First-principles data

r2SCAN+rVV10 predicts that a Xe atom (no bond to the surface) of reacted XeF2 (split into Xe (with no bond to the surface), F (on Si) and CH3F (with CH3 from the slab, with no bond to the surface)) on trimethylsilylated α-cristobalite SiO2(101) (2.4 OSiMe3/nm², 2.4 OH/nm²) (at a coverage of 0.61/nm²) (remark: one of several forms of this termination; other products may be lower) has a height h above the top non-H atom of the adsorbate-free slab of -1.1 Å. r2SCAN+rVV10 predicts that a Cl atom (in Cl4Mo; bonded to Mo, and to Hf of the surface; Cl-Mo 2.61 Å, Cl-surface Hf 2.57 Å) of the adsorbed product of the step O-H* + MoCl5 → O-MoCl4* + HCl on OH-terminated m-HfO2(-111) (terminal OH: 2.3 nm⁻², bridging OH: 2.3 nm⁻²) (at a coverage of 0.76/nm²) (remark: the product may have lower forms) has a height h above the top non-H atom of the adsorbate-free slab of 1.0 Å.